Calculated properties

Task: estimate the r²SCAN result for Zr at the Sc position (12-fold site) in Sc5Pd2Au intermetallic (I4/mcm, #140) (1-in-20 replacement).
Answer: a 7.257 Å, c-axis lattice parameter 12.27 Å, mean dopant–neighbour distance over the 12 closest atoms 3.150 Å and per-atom volume change ΔV/V0 -0.051 %

Q: What does PBEsol give for a (100) slab of zirconium iron nickel silicide (ZrFeNiSi2) (I-4m2, #119) (film 3.7 angstroms in thickness)?
A: The N(E) within ~0.2 eV of EF is 0.622 states/eV per atom.

Q: What does r²SCAN give for a (110) slab of Mg4Pd5Cu intermetallic (P4/mmm, #123) (film 8.9 angstroms in thickness) (remark: doubtful)?
A: The N(E) within ~0.2 eV of EF is 0.388 states/eV per atom.

Task: estimate the r²SCAN result for a (010) slab of MoIr2 intermetallic (Cmcm, #63) (film 14.3 angstroms in thickness).
Answer: N(E) within ~0.2 eV of EF 0.942 states/eV per atom

Task: estimate the r²SCAN result for a (100) slab of rubidium copper chloride (RbCuCl3) (I4/mmm, #139) (film 6.8 angstroms in thickness).
Answer: calculated VBM–CBM gap 0.6 eV

Q: What does r2SCAN+rVV10 give for P at the C position in SnC2O4 (C2/c, #15) (1-in-12 replacement)?
A: The a is 10.32 Å, the unit cell dimension b is 5.384 Å, the c-axis lattice parameter is 8.107 Å, the mean dopant–neighbour distance over the 2 closest atoms is 1.531 Å and the per-atom volume change ΔV/V0 is -0.363 %.

Q: What does PBEsol give for cerium iron phosphide (Ce2Fe12P7) (P-6, #174)?
A: The N(E) within ~0.4 eV of EF is 0.938 states/eV per atom.

Task: estimate the r²SCAN result for a neutral Pd antisite on the Fe site in Fe2Pd6Au intermetallic (Fmmm, #69) (27 atoms per supercell).
Answer: average outward breathing displacement of the defect's nearest neighbours 0.025 Å and displacement d_max of the most displaced host atom 0.094 Å